Formula  Space group  Case  Theory  Calculated band gap [eV]  experimental value
monoclinic Cd6S2Se3Te  Cm, no. 8  +0.8% biaxial strain in the (001) plane  HSE06  1.26  -
rocksalt FNa  -  +1.6% biaxial strain in the (001) plane  GW (G0W0 from LDA)  10.93  unstrained FNa (Fm-3m): band gap 11.5 eV